Computed values

We ran HSE06 + spin-orbit coupling on TaNiTe5 [No. 63] and found that its intrinsic c-axis conductivity normalised by the relaxation time τ at 300 K is 130 ×10¹⁸ per Ω m s, its intrinsic c-axis conductivity normalised by the relaxation time τ at 600 K is 130 ×10¹⁸ per Ω m s and its intrinsic c-axis conductivity normalised by the relaxation time τ at 900 K is 140 ×10¹⁸ per Ω m s.

When Pb3O4 [No. 55] is calculated with r²SCAN, the frequency of the strongest IR mode is 265 cm^-1, the IR intensity of the most intense mode is 2030 km/mol, the IR intensity summed over all modes is 5410 km/mol and the highest LO frequency of the IR-active modes is 518 cm^-1.